crystal; space group; method; remark; result; experimental value
UCrC₂; Pnma; r2SCAN; -; "maximum local moment m_max 1.49 μ_B; J_s 0.00 T; absolute spin polarisation at the Fermi level 0.0 %; energy by which FM order is favored over the best competing order -56 meV per magnetic atom"; -
TlVCl3; Pm-3m; HSE06; -; "maximum local moment m_max 2.51 μ_B; J_s 0.00 T; energy by which FM order is favored over the best competing order -46 meV per magnetic atom"; -
Ni(ClO₄)₂; R3̄; r2SCAN+rVV10; the magnetic order is undecided; "maximum local moment m_max 1.69 μ_B; J_s 0.17 T; energy by which FM order is favored over the best competing order 0.0 meV per magnetic atom"; -
TlCrF₃; I4/mcm; r2SCAN+U; -; "maximum local moment m_max 3.09 μ_B; J_s 0.00 T; energy by which FM order is favored over the best competing order -4 meV per magnetic atom"; -
NH₄FeCl₄; I4₁/a; r2SCAN+rVV10; -; "maximum local moment m_max 3.80 μ_B; J_s 0.00 T; energy by which FM order is favored over the best competing order -2 meV per magnetic atom"; -
KFeTi₃O₈; Cm; r2SCAN+U; -; "maximum local moment m_max 3.96 μ_B; J_s 0.00 T; energy by which FM order is favored over the best competing order -2 meV per magnetic atom"; -
Ni3Ga; Pm-3m; r2SCAN; -; "maximum local moment m_max 0.38 μ_B; J_s 0.25 T; absolute spin polarisation at the Fermi level 59 %; energy by which FM order is favored over the best competing order 29 meV per magnetic atom"; "Ni3Ga (Pm-3m): saturation moment per atom 0.122 μB (doped with 1 at.% Fe; printed per Fe atom, magnetization)"
westerveldite (FeAs); -; r2SCAN; -; "maximum local moment m_max 2.02 μ_B; J_s 0.00 T; absolute spin polarisation at the Fermi level 0.0 %; energy by which FM order is favored over the best competing order -148.3 meV per magnetic atom"; ordered moment 0.5 μB (MnP type, for Fe, double helix magnetic order)
ZnCo₄O₅; I4̄m2; HSE06; -; "maximum local moment m_max 2.47 μ_B; J_s 0.00 T; energy by which FM order is favored over the best competing order -77 meV per magnetic atom"; -
Ba₃Ni₃O₈; P3̄m1; r2SCAN+U; the magnetic order is undecided; "maximum local moment m_max 1.88 μ_B; J_s 0.34 T; absolute spin polarisation at the Fermi level 100 %; energy by which FM order is favored over the best competing order -26 meV per magnetic atom"; -
NaAcTc₂O₆; Pmn2₁; r2SCAN+rVV10; -; "maximum local moment m_max 1.46 μ_B; J_s 0.00 T; energy by which FM order is favored over the best competing order -361 meV per magnetic atom"; -
Cu₂Co(CN)₃; Cmc2₁; r2SCAN; -; "maximum local moment m_max 1.71 μ_B; J_s 0.00 T; energy by which FM order is favored over the best competing order -5 meV per magnetic atom"; -
Y₄FeGa₁₂; Im3̄m; PBE; -; "maximum local moment m_max 1.54 μ_B; J_s 0.05 T; absolute spin polarisation at the Fermi level 33 %; energy by which FM order is favored over the best competing order 22 meV per magnetic atom"; -
Li₂CrHO₂; Imm2; r2SCAN; -; "maximum local moment m_max 2.19 μ_B; J_s 0.00 T; energy by which FM order is favored over the best competing order -72.1 meV per magnetic atom"; -
LiMnP; Fddd; r2SCAN+rVV10; -; "maximum local moment m_max 3.82 μ_B; J_s 0.00 T; energy by which FM order is favored over the best competing order -485 meV per magnetic atom"; -
Mn₃Ni₃SbAs₂; P6̄2m; r2SCAN; the magnetic order is undecided; "maximum local moment m_max 3.95 μ_B; J_s 1.04 T; absolute spin polarisation at the Fermi level 30 %; energy by which FM order is favored over the best competing order 2 meV per magnetic atom"; -
Li2TcBr6; C2/m; r2SCAN+rVV10; -; "maximum local moment m_max 1.97 μ_B; J_s 0.00 T; absolute spin polarisation at the Fermi level 0.0 %; energy by which FM order is favored over the best competing order -6 meV per magnetic atom"; -
Ra2MnNbO6; I4/mmm; r2SCAN+U+rVV10; -; "maximum local moment m_max 3.35 μ_B; J_s 0.00 T; energy by which FM order is favored over the best competing order -8 meV per magnetic atom"; -
inverse trirutile Cr₂WO₆; -; r2SCAN+U; -; "maximum local moment m_max 2.40 μ_B; J_s 0.00 T; energy by which FM order is favored over the best competing order -10 meV per magnetic atom"; ordered moment 2.14 μB (for Cr, 4.2 K)
BaNiF₅; P4₂/mmc; r2SCAN+U; -; "maximum local moment m_max 0.90 μ_B; J_s 0.00 T; energy by which FM order is favored over the best competing order -82.3 meV per magnetic atom"; -
LiMnTe₂; P3̄m1; r2SCAN; -; "maximum local moment m_max 4.15 μ_B; J_s 0.49 T; absolute spin polarisation at the Fermi level 99 %; energy by which FM order is favored over the best competing order 39.1 meV per magnetic atom"; -
LiY₂AlSi₂; P6̄2m; r2SCAN; -; "maximum local moment m_max 0.10 μ_B; J_s 0.07 T; absolute spin polarisation at the Fermi level 15 %; energy by which FM order is favored over the best competing order 12 meV per magnetic atom"; -
MnFe₂O₂F₄; P4₂/mnm; r2SCAN+U+rVV10; -; "maximum local moment m_max 4.01 μ_B; J_s 0.00 T; energy by which FM order is favored over the best competing order -156 meV per magnetic atom"; -
Mn₂IBr₂F; Cm; r2SCAN+rVV10; -; "maximum local moment m_max 4.44 μ_B; J_s 0.00 T; energy by which FM order is favored over the best competing order -18 meV per magnetic atom"; -